r²SCAN+U predicts that Mn5H2F8 (P42/mnm) has a calculated direct gap E_g^dir of 3.10 eV.
HSE predicts that Na4SiSe4 (P-421c) has a calculated direct gap E_g^dir of 3.04 eV.
r²SCAN gives KClO4 (P21/m) a calculated direct gap E_g^dir of 6.76 eV. When KClO4 (Pnma) is measured, the band gap is 6.0 eV (approximate value).
r²SCAN predicts that the calcium platinum oxide CaPtO3 (Cmcm) has a calculated direct gap E_g^dir of 1.76 eV.
HSE predicts that Mg3SiSe4Br2 (Pnma) has a calculated direct gap E_g^dir of 3.76 eV.
r²SCAN gives Li6Mn2O5 (P-1) a calculated direct gap E_g^dir of 2.50 eV.
HSE gives LaIrO3 (Pnma) a calculated direct gap E_g^dir of 2.30 eV.
r²SCAN+U gives the potassium copper iron fluoride KCuFeF6 (P4/nmm) a calculated direct gap E_g^dir of 1.02 eV.